Compound  Symmetry  System  Functional  Remark  Result
orthorhombic MoZrP2(010) slab  Imm2, #44  5.1 Å slab  GGA-PBEsol  -  density of states within about 0.2 eV of the Fermi energy 0.742 states/eV per atom
LaCu2Ge2  I4/mmm  (100) surface, 6.3 Å film  GGA-PBE  -  density of states within about 0.2 eV of the Fermi energy 0.547 states/eV per atom
Cr2CO  P-6m2  (11-20) surface, 8.2 Å film  revPBE  doubtful  density of states within about 0.2 eV of the Fermi energy 0.820 states/eV per atom
1T-titanium diselenide  -  -  PBE+D3(BJ)  -  density of states within about 0.2 eV of the Fermi energy 0.311 states/eV per atom; average electron speed at the Fermi level 4.183 10⁵ m/s
tetragonal ZnPtY2(110) slab  P4/mmm, #123  7.5 Å slab  r²SCAN  -  density of states within about 0.2 eV of the Fermi energy 0.682 states/eV per atom
tetragonal Ni2PdCo2(110) slab  I4mm, #107  5.3 Å slab  vdW-DF-cx  -  density of states within about 0.2 eV of the Fermi energy 1.406 states/eV per atom; degree of spin polarisation around E_F -74.79 %; largest on-site spin moment 1.895 Bohr magnetons
monoclinic GaCuSTe  Pm, #6  sheet, layer count 2  PBE+D3(BJ)  -  density of states within about 0.2 eV of the Fermi energy 0.473 states/eV per atom
B1 hafnium carbide  -  -  LDA (VWN)  -  density of states within about 0.2 eV of the Fermi energy 0.145 states/eV per atom